compound & space group & system & theory & remark & result & experiment \\
\hline
rhombohedral Sn$_4$GeSi$_3$ & R3m, No. 160 & - & GFN1-xTB (tight binding) & - & Voigt–Reuss–Hill shear modulus 15.11 GPa; Young's modulus (Voigt–Reuss–Hill average) 40.46 GPa; elastic constant C$_{11}$ 53.36 GPa; elastic constant C$_{12}$ 25.52 GPa; elastic constant C$_{13}$ 36.07 GPa; elastic constant C$_{33}$ 99.98 GPa & - \\
HgZn7S6Se2 & P3m1 & - & PET-OMAD-S (machine-learned potential) & - & lowest q = 0 optical phonon frequency ν$_{opt}$ (minus sign if imaginary) 23.22 cm⁻¹; directionally averaged lattice thermal conductivity κ$_L$ at 300 K 4.585 W m⁻¹ K⁻¹; lattice thermal conductivity perpendicular to the c axis at 300 K 5.803 W m⁻¹ K⁻¹; c-axis component of the lattice thermal conductivity tensor at 300 K 2.150 W m⁻¹ K⁻¹; average lattice thermal conductivity of the isotopically pure crystal at 300 K 4.780 W m⁻¹ K⁻¹ & - \\
hexagonal boron nitride & - & - & rVV10 & - & lowest q = 0 optical phonon frequency ν$_{opt}$ (minus sign if imaginary) 46.86 cm⁻¹; directionally averaged lattice thermal conductivity κ$_L$ at 300 K 220.2 W m⁻¹ K⁻¹; lattice thermal conductivity perpendicular to the c axis at 300 K 327.3 W m⁻¹ K⁻¹; c-axis component of the lattice thermal conductivity tensor at 300 K 6.067 W m⁻¹ K⁻¹; average lattice thermal conductivity of the isotopically pure crystal at 300 K 269.1 W m⁻¹ K⁻¹ & thermal conductivity = 25.12 W/(m K) (graphite-like, ceramic), thermal conductivity = 400 W/(m K) (hexagonal, in the basal plane, 298 K, bulk, approximate), thermal conductivity = 1.7 W/(m K) (hexagonal, polycrystal, along c, 298 K, pyrolytic BN, textured) \\
AlScN2 & C2/m & -1.5% biaxial strain in the (100) plane & DFT-r2SCAN & - & total (electronic + ionic) dielectric constant 40.0 & - \\
trigonal Hf$_2$PtS$_3$Se$_3$ & P3m1, No. 156 & - & HISS & - & computed E$_{gap}$ 1.31 eV & - \\
cubic V$_6$PtGa & Pm$\bar{3}$, No. 200 & - & OFR2 & - & atomic volume 13.4 Å³ per atom & - \\
La3As2Se & Immm & - & DFT-HSE06 & without LO-TO splitting & highest Γ-point phonon frequency 172 cm⁻¹ & - \\
Cu2ZnSnSe2Te2 & Fmm2 & - & DFT-PBEsol & - & atomic volume 25.3 Å³ per atom & - \\
orthorhombic TiAg$_2$ & Cmcm, No. 63 & - & PBEsol+SOC & not the ground state; doubtful: it includes the strain energy of another functional's geometry & energy difference ΔE with respect to the P4/nmm phase 39.36 meV per atom & - \\
tetragonal V$_2$Ru$_3$Zn & P4/mmm, No. 123 & - & DFT (LDA) & - & density of electronic states g(E) within roughly 0.4 eV on either side of the Fermi level 0.729 states/eV per atom & - \\
tetragonal Hf$_2$MoPt & P4/mmm, No. 123 & - & rev-vdW-DF2 & - & density of electronic states g(E) within roughly 0.4 eV on either side of the Fermi level 0.649 states/eV per atom & - \\
tetragonal Sc$_3$PdNi$_2$ & P4/mmm, No. 123 & - & rev-vdW-DF2 & - & computed E$_{gap}$ 0.00 eV & - \\
orthorhombic Tl$_2$Au$_2$Se$_3$S & Amm2, No. 38 & +2.4% uniaxial strain parallel to [010] & DFT-HSE06 & - & E$_{strain}$ 1.215 meV per atom; axial stress under uniaxial loading (tensile positive) 0.582 GPa & - \\
tetragonal Ta$_2$MoZn & P4/mmm, No. 123 & - & DFT-PBEsol & doubtful & avg. Fermi velocity v$_F$ 3.954 10⁵ m/s & - \\
cristobalite-type BAsO4 & I-4 & -1.2% biaxial strain in the (110) plane & DFT (LDA) & - & E$_{strain}$ 1.208 meV per atom; average in-plane stress (tensile positive) -1.525 GPa & - \\
Zr2PdAu3Al2 & P3m1 & - & HISS & - & computed E$_{gap}$ 0.00 eV & - \\
rhombohedral BeZnTe$_2$ & R3m, No. 160 & (0001) biaxial strain, ε = +1.2% & DFT-HSE06 & - & computed E$_{gap}$ 2.75 eV & - \\
trigonal Nb$_4$V$_2$C$_3$ & P31m, No. 157 & - & DFT-PBEsol & - & atomic volume 12.8 Å³ per atom & - \\
tetragonal Ni$_2$CuIn & I4/mmm, No. 139 & - & DFT-r2SCAN & without LO-TO splitting & highest Γ-point phonon frequency 249 cm⁻¹ & - \\
monoclinic AuAlS$_2$ & C2/c, No. 15 & (001) biaxial strain, ε = +0.75% & DFT-PBEsol & doubtful & relative permittivity ε$_r$ (electronic contribution, averaged over directions) 9.168; static refractive index n(0) averaged over directions 3.028 & - \\
β-mercury sulfide & F$\bar{4}$3m, No. 216 & - & vdW-DF-cx+U & - & highest Γ-point phonon frequency of the simulation cell 267.6 cm⁻¹ & - \\
Ga5PSb4 & I-4 & - & DFT (LDA) & - & computed minimum direct energy gap 0.413 eV & - \\
monoclinic InAl$_4$Sb$_4$P & Cm, No. 8 & - & PET-MAD-S 1.6+D3(BJ) (machine-learned potential) & - & lowest q = 0 optical phonon frequency ν$_{opt}$ (minus sign if imaginary) 41.08 cm⁻¹ & - \\
L12 MnNi$_3$ & Pm$\bar{3}$m, No. 221 & +2% uniaxial strain parallel to [001] & MEAM (force field) & - & lowest q = 0 optical phonon frequency ν$_{opt}$ (minus sign if imaginary) 205.3 cm⁻¹ & - \\